{"formula": "Nb5TiC6", "sg": "C2/m, #12", "xc": "r²SCAN+SOC", "density of states N(E) averaged over approximately EF ± 0.4 eV [states/eV per atom]": 0.322}
{"formula": "TaNbV2O6", "sg": "R3, #146", "case": "W replacing Ta, 1 in 4", "xc": "r²SCAN", "cell parameter a [Å]": 5.078, "c-axis length [Å]": 14.80, "mean distance between the dopant and its 6 nearest neighbours [Å]": 2.077, "ΔV/V (per-atom volumes) [%]": -0.627}